Simulation summary

DFT-PBEsol run on RuSbP in Pmn2_1, no. 31, neutral vacant Ru site (VRu), 24-atom host supercell finished: calculated highest occupied to lowest unoccupied eigenvalue gap = 0.000 eV
DFT-HSE06 run on Ta2O5 in Cmmm, no. 65, Na-on-Ta substitution (NaTa), 1 out of 8 (remark: doubtful) finished: calculated highest occupied to lowest unoccupied eigenvalue gap = 1.027 eV, total spin magnetic moment of the cell = 2 μB
revM06 run on Mg2AgAlTe4 in I-42m, no. 121, Sb-on-Te substitution (SbTe), 1 out of 20 finished: calculated highest occupied to lowest unoccupied eigenvalue gap = 2.523 eV, total spin magnetic moment of the cell = 1 μB, largest on-site spin moment = 0.452 μB
DFT-r2SCAN run on InB5N4As2 in Cm, no. 8, neutral vacant B site (VB) (site 3 of 5), 36-atom host supercell finished: calculated highest occupied to lowest unoccupied eigenvalue gap = 0.000 eV
r²SCAN+D4 run on Al2PAs in P3m1, no. 156, neutral vacant As site (VAs) (site 4 of 4), 64-atom host supercell finished: calculated highest occupied to lowest unoccupied eigenvalue gap = 0.000 eV
MS1 run on TiSn3S4Se4 in C2, no. 5, neutral vacant Se site (VSe) (site 1 of 2), 24-atom host supercell finished: calculated highest occupied to lowest unoccupied eigenvalue gap = 0.000 eV
DFT-PBEsol run on cubic SnTe, Si-on-Sn substitution (SiSn), 1 out of 16 (remark: doubtful: the cells may differ in a second way, such as a distortion that only some of them made, so their differences needn't come from the stated change) finished: calculated highest occupied to lowest unoccupied eigenvalue gap = 0.035 eV
DFT-r2SCAN run on 2H-WTe2 in P6_3/mmc, no. 194, Y-on-W substitution (YW), 1 out of 8 finished: calculated highest occupied to lowest unoccupied eigenvalue gap = 0.000 eV
DFT-PBEsol run on YPd3Se4 in Pm-3n, no. 223, neutral interstitial H (H_i), 32-atom host supercell finished: calculated highest occupied to lowest unoccupied eigenvalue gap = 0.000 eV
DFT-PBEsol run on EuMg2H6 in P4/mmm, no. 123, neutral antisite Eu on the Mg sublattice (EuMg), 36-atom host supercell finished: calculated highest occupied to lowest unoccupied eigenvalue gap = 0.000 eV
DFT-HSE06 run on Ge8SnSe7 in P1, no. 1, pair in the close arrangement finished: calculated highest occupied to lowest unoccupied eigenvalue gap = 0.000 eV
mBEEF run on InGa5Sb6 in R3, no. 146, As-on-Sb substitution (AsSb) (site 4 of 4), 1 out of 24 finished: calculated highest occupied to lowest unoccupied eigenvalue gap = 0.000 eV
DFT-PBEsol run on In5GaAs3Sb3 in Cm, neutral As-on-In antisite (site 2 of 5), 36-atom cell finished: calculated highest occupied to lowest unoccupied eigenvalue gap = 0.000 eV
GW (G₀W₀@r²SCAN) run on Rh2O3(II)-type Al2O3, Te-on-Al substitution (TeAl), dopant: Te, 6.25% finished: calculated highest occupied to lowest unoccupied eigenvalue gap = 2.701 eV
DFT-HSE06 run on CaPtP in Pmc2_1, no. 26, neutral interstitial B (B_i), 24-atom host supercell finished: calculated highest occupied to lowest unoccupied eigenvalue gap = 0.000 eV
DD-r²SCANH run on Ga5Al3Se7S in P3m1, no. 156, P-on-Se substitution (PSe) (site 3 of 7), dopant: P, 3.57% finished: calculated highest occupied to lowest unoccupied eigenvalue gap = 0.962 eV, total spin magnetic moment of the cell = 1 μB, largest on-site spin moment = 0.337 μB
DFT-HSE06 run on MgCd2SeTe2 in P3m1, Sb substituting for Te (site 4 of 4), 1 in 12 finished: calculated highest occupied to lowest unoccupied eigenvalue gap = 0.000 eV
r²SCAN+rVV10 run on InAl7P4As4 in Pm, neutral As interstitial, 32-atom cell finished: calculated highest occupied to lowest unoccupied eigenvalue gap = 0.000 eV
rMS-RPBEl run on stannite Cu2HgSiTe4 in I-42m, no. 121 finished: calculated highest occupied to lowest unoccupied eigenvalue gap = 0.165 eV
HSE06+D3(BJ) run on WMoS3Se in Imm2, Fe substituting for Mo (site 1 of 2), 1 in 4 finished: calculated highest occupied to lowest unoccupied eigenvalue gap = 0.000 eV, total spin magnetic moment of the cell = 2 μB, largest on-site spin moment = 3.053 μB
DSH run on MgZn5SeTe5 in P3m1, no. 156, Au-on-Mg substitution (AuMg), 1 out of 4 finished: calculated highest occupied to lowest unoccupied eigenvalue gap = 0.000 eV
HISS run on MgAu2F8 in P21/c, Bi substituting for Mg, 1 in 4 finished: calculated highest occupied to lowest unoccupied eigenvalue gap = 3.599 eV, total spin magnetic moment of the cell = 1 μB, largest on-site spin moment = 0.688 μB
DFT-r2SCAN run on Li3NpO4 in Fmmm, no. 69, Ag-on-Li substitution (AgLi) (site 1 of 3), 1 out of 12 finished: calculated highest occupied to lowest unoccupied eigenvalue gap = 0.612 eV
DFT-HSE06 run on Sn3Ge2Si2 in P1, no. 1, As-on-Si substitution (AsSi) (next to 3 Ge and 1 Si), 1 out of 8 finished: calculated highest occupied to lowest unoccupied eigenvalue gap = 0.000 eV
DFT-HSE06 run on PbSnSe2 in R-3m, no. 166, Cl-on-Se substitution (ClSe) (next to 6 Pb), 1 out of 16 finished: calculated highest occupied to lowest unoccupied eigenvalue gap = 0.000 eV
DFT-HSE06 run on Mg8SiGe3 in Pm-3m, no. 221, neutral interstitial Ge (Ge_i), 24-atom host supercell finished: calculated highest occupied to lowest unoccupied eigenvalue gap = 0.000 eV
r²SCAN+SOC run on La8PtGe5 in I-4, no. 82, neutral vacant Ge site (VGe) (site 2 of 2), 28-atom host supercell finished: calculated highest occupied to lowest unoccupied eigenvalue gap = 0.000 eV
DD-RSH-CAM run on hexagonal perovskite Ba5Ta4O15, Nb-on-Ba substitution (NbBa) (site 1 of 3), 1 out of 5 finished: calculated highest occupied to lowest unoccupied eigenvalue gap = 2.506 eV, total spin magnetic moment of the cell = 1 μB, largest on-site spin moment = 0.726 μB
evGW0@r²SCAN run on ZnC4H2O4 in C2/c, no. 15, P-on-C substitution (PC) (next to 1 H), dopant: P, 12.5% finished: calculated highest occupied to lowest unoccupied eigenvalue gap = 3.737 eV
DFT-HSE06 run on HfSiO4 in I41/amd, Mn substituting for Hf, 1 in 6 finished: calculated highest occupied to lowest unoccupied eigenvalue gap = 0.000 eV, total spin magnetic moment of the cell = 3 μB, largest on-site spin moment = 3.757 μB
PBE0-1/3 run on Y3BiO6 in R-3, Ge substituting for Bi (site 2 of 2), 1 in 4 finished: calculated highest occupied to lowest unoccupied eigenvalue gap = 2.509 eV, total spin magnetic moment of the cell = 1 μB, largest on-site spin moment = 0.295 μB
DFT-r2SCAN run on Ta2Nb5N7 in P-6m2, no. 187, P-on-N substitution (PN) (site 3 of 4), dopant: P, 4.76% finished: calculated highest occupied to lowest unoccupied eigenvalue gap = 0.000 eV